Simulation summary

| Compound | Symmetry | System | Functional | Remark | Result |
|---|---|---|---|---|---|
| SrSn4Te5 | Immm | - | HSE06 + SOC | - | undoped a-axis Seebeck coefficient at 300 K 267 μV/K; undoped a-axis Seebeck coefficient at 600 K 161 μV/K; undoped a-axis Seebeck coefficient at 900 K 94 μV/K; intrinsic Seebeck coefficient along the b axis at 300 K 57 μV/K; intrinsic Seebeck coefficient along the b axis at 600 K -15 μV/K; intrinsic Seebeck coefficient along the b axis at 900 K -26 μV/K |
| ZnSnP2O7 | P-1 | - | r2SCAN | - | average frequency weighted by the Zn partial VDOS 175 cm^-1; average frequency weighted by the Sn partial VDOS 114 cm^-1; average frequency weighted by the P partial VDOS 633 cm^-1; average frequency weighted by the O partial VDOS 507 cm^-1 |
| GaAl3O6 | P-1 | 600 K | r2SCAN | - | median phonon MFP for thermal transport 34 nm; median heat-carrier speed 4.7 km/s; median τph (heat carriers) 6.3 ps |
| C2H6N4NaO4P | C2/c | hole transport | HSE06 + SOC | The holes are so heavy that they may hop rather than move in bands, which the calculation assumes | 300 K Seebeck coefficient when doped to 1e+18 carriers per cubic centimeter 722 μV/K; 300 K Seebeck coefficient when doped to 1e+19 carriers per cubic centimeter 523 μV/K; 300 K Seebeck coefficient when doped to 1e+20 carriers per cubic centimeter 324 μV/K; 300 K Seebeck coefficient when doped to 1e+21 carriers per cubic centimeter 123 μV/K |